DFT results

compound; space group; case; method; result
Ba2YCr3O7; Pmmm; at 600 K; r2SCAN+U; "lattice thermal conductivity 3.0 W/(m K); isotopically pure lattice thermal conductivity 3.0 W/(m K); lattice thermal conductivity in 100 nm grains 2.6 W/(m K); lattice thermal diffusivity 1.0 mm²/s; isochoric heat capacity 2.91 MJ/(m³ K); heat capacity weighted anharmonic linewidth percent of frequency 4.5"
monoclinic CrSnO4; C2/m, monoclinic; -; r2SCAN+U; "rms displacement along one axis at 298 K (Cr) 0.056 Å; rms displacement along one axis at 298 K (Sn) 0.055 Å; rms displacement along one axis at 298 K (O) 0.071 Å"
CeTi2O6; C2/c; -; r2SCAN; "rms displacement along one axis at 0 K (Ce) 0.034 Å; rms displacement along one axis at 0 K (Ti) 0.041 Å; rms displacement along one axis at 0 K (O) 0.057 Å"
tetragonal AgMg2AlSe4; I-42m, tetragonal; -; r2SCAN+rVV10; "mean phonon frequency (Ag) 73 cm-1; mean phonon frequency (Mg) 249 cm-1; mean phonon frequency (Al) 317 cm-1; mean phonon frequency (Se) 144 cm-1"